Computed values

Q: What does optB88-vdW//r2SCAN+rVV10 give for the reaction [C6H5N]H* + SiH(NMe2)3 → [C6H5N]SiH(NMe2)2* + HNMe2 (SiH(NMe2)3 = tris(dimethylamino)silane) at a full inhibitor layer of aniline (bound by aniline → C6H6N* + ½ H2; 1.9 per nm²) on clean Ru(0001) (slab cell with a surface area of 1.57 nm²) (remark: not checked against measurements; other bonds change too)?
A: The reaction energy from the separated reactants to the adsorbed products is -1.94 eV and the energy of the separated products relative to the separated reactants is -1.43 eV.

Q: What does ωB97M-V//r2SCAN+rVV10 give for the reaction Ru(EtCp)* + H2 → RuH* + EtCpH on β-Si3N4(0001) with 6.0 OH and 6.0 NH per nm², carrying the product of O-H* + Ru(EtCp)2 → O-Ru(EtCp)* + EtCpH (slab cell with a surface area of 1.50 nm²) (remark: not checked against measurements; a structure isn't fully relaxed; the slab has a lower form)?
A: The energy of the separated products relative to the separated reactants is 3.29 eV and the E_des of the gaseous product is 2.98 eV.

Q: What does r2SCAN+rVV10//rev-vdW-DF2 give for the elementary step *SiOC(CH₃)(CHC(CH₃)(O)) → *acac + *Si over Mo(111) (acac: acetylacetonate) (remark: not checked against measurements)?
A: The reaction energy at infinite separation of the adsorbed species is -0.89 eV.

Q: What does rev-vdW-DF2 give for NHNH* dissociation to NHN* and H* on the Mo/N termination of β-Mo₂N(001) (remark: not checked against measurements)?
A: The reaction energy at infinite separation of the adsorbed species is -0.09 eV.

Task: estimate the optB88-vdW//rev-vdW-DF2 result for the reaction O2* → 2 O* on Ir(111) precovered with 1.9 (MeCp) per nm² (lateral cell area: 1.61 nm²) (remark: not checked against measurements).
Answer: reaction energy at infinite separation of the adsorbed species -2.26 eV

Q: What does r2SCAN+rVV10//rev-vdW-DF2 give for cleavage of bromine from surface-bound SiBr₄, with SiBr₃ and Br both staying adsorbed, on tetragonal MoSi₂(112) terminated by silicon (remark: not checked against measurements)?
A: The reaction energy at infinite separation of the adsorbed species is -1.72 eV.

Task: estimate the rev-vdW-DF2 result for CH₃OH* → CH₃O* + H* on Rh(111) precovered with 9.9 CO/nm² (lateral cell area: 1.01 nm²) (remark: not checked against measurements).
Answer: reaction energy at infinite separation of the adsorbed species 0.48 eV

Task: estimate the RPBE//r2SCAN+rVV10 result for the etch step COF2(g) → COF (on 1 Ga and 1 N) + F (on 1 Ga) (COF2 breaking its C-F bond) on (101̄0) face of GaN with no preadsorbed species (0.99 nm² slab model) (remark: not checked against measurements).
Answer: relative energy of the product (separated reactants = 0) -2.70 eV

Task: estimate the optB88-vdW//r2SCAN+rVV10 result for the reaction ZnEt2 → C4H9Zn* + H* (by C-H scission, with the H going to the surface's N; ZnEt2 = diethylzinc) on clean TiN (100) facet (slab cell with a surface area of 1.16 nm²) (remark: not checked against measurements; the product is barely a minimum).
Answer: reaction energy from the separated reactants to the adsorbed products 0.33 eV

Task: estimate the RPBE//rev-vdW-DF2 result for the reaction chd* → cyclo[CH2CHCHCHCHCH]* + H* on Al-terminated Al3Ti(110) (chd: 1,3-cyclohexadiene) (remark: not checked against measurements).
Answer: reaction energy at infinite separation of the adsorbed species 0.23 eV

Task: estimate the ωB97M-V//r2SCAN+rVV10 result for the reaction MoO2Cl2 → MoO2Cl* + Cl* on amorphous WO₃ with an OH density of 4.1 nm⁻², as a model of native W oxide (slab cell with a surface area of 1.46 nm²) (remark: not checked against measurements; one patch of a glass that a learned potential made).
Answer: reaction energy from the separated reactants to the adsorbed products -0.52 eV

Task: estimate the rev-vdW-DF2 on r2SCAN+rVV10 geometries result for the reaction Si-C + H2 → Si-H + H-C of one molecule with one Si-C bond in H-containing amorphous SiOCN (11 at.% H, simulated as Si₄₀O₄₀N₁₈C₁₀H₁₄) (site-averaged over 3 representative bonds) (remark: the same calculation in r2SCAN+rVV10 missed its lab check on reaction energies; the glass is a bond-switching model).
Answer: net reaction energy E_rxn (reference: molecule in vacuum and empty glass matrix, negative values favorable) 1.20 eV

Q: What does PBE0-D3(BJ) on r2SCAN+rVV10 geometries give for the reaction Si-CH3 + NH3 → Si-NH2 + CH4 of one molecule with one Si-CH3 bond in organosilicate glass (SiCOH) with one methyl group to three Si (modelled as Si30C10O55H30) (lowest found in a search over such bonds) (remark: the same calculation in r2SCAN+rVV10 missed its lab check on reaction energies; the glass is a bond-switching model)?
A: The reaction energy ΔE (from the isolated molecule and bare glass, byproduct released as gas, negative if favorable) is -0.79 eV.